r2SCAN+rVV10 run on Sr2LaFeRu2O9 (P-3m1, no. 164) (remark: doubtful: it includes the strain energy of another functional's geometry) finished: energy of mixing from Sr2LaFe3O9 and Sr2LaRu3O9 in the P-3m1 structure = -53.03 meV/atom